Computed values

crystal; case; theory; remark; NQCC C_Q for ¹⁷O [MHz]; quadrupolar asymmetry parameter ηQ
amorphous InGaZnO4 of low density (5.53 g/cm³); "O atom (neighbours Ga at 1.88 Å (which has 4 O), In at 2.12 Å (5 O), In at 2.20 Å (6 O); 3.09 Å from the defect) at an O vacancy holding one H (charge -1; as H on metal; the missing O was bonded to 1 In and 2 Ga; nearest metals Ga at 1.6 Å, In at 2.3 Å, Ga at 2.6 Å, Zn at 3.5 Å and Ga at 3.5 Å)"; HSE06 on r2SCAN geometries; "such values missed their lab check; a learned potential made the glass; metals trap two of the electrons, and in HSE06 such forms are almost never as stable as charge +1; includes a lasting rearrangement of the glass"; 5.00; 0.81